DFT results

Σ5 (430)/(100)[001] asymmetric tilt grain boundary in diamond-cubic Si by PBEsol (remark: from thin grains and few k-points, so it can be tenths of an eV off) -> topmost occupied level with respect to the bulk VBM -0.07 eV, lowest unoccupied state energy referenced to the bulk conduction-band minimum 0.08 eV